Computed values

- ThO₂(111)/BaZnO₂(10-10) stack: r²SCAN+rVV10 with HSE06 band edges valence offset (film less substrate) -0.906 eV, conduction offset (film less substrate) 1.14 eV
- KCl(100)/hexagonal CdSe(10-10) stack: r²SCAN+rVV10 with HSE06 band edges valence offset (film less substrate) -2.07 eV, conduction offset (film less substrate) 3.07 eV